ordered MgS0.6Te0.4 (I-4m2) by DFT-PBEsol → total (electronic + ionic) dielectric constant 7.6